Simulation summary

- BaAu₂GeSe₂S₂ [C2]: r²SCAN+rVV10 shifted to the HSE06 gap long-wavelength limit of the optical refractive index n∞ 2.64, high-frequency dielectric constant 6.95, optical constant n at 589 nm 2.90, long-wavelength birefringence 0.197, birefringence at 589 nm 0.249, direct absorption edge (α = 1 μm⁻¹) 2.45 eV
- BaCaAg₂In₂ [P3̄m1]: r²SCAN unscreened intraband plasma energy 3.55 eV, lowest unscreened intraband plasma energy over electric-field directions 1.90 eV, lowest plasmon frequency 9.41 eV, plasmonic quality factor −ε1/ε2 at 633 nm 0.50, αs (opaque sample) 41 %, luminous transmittance of a 10 nm thick film 35 %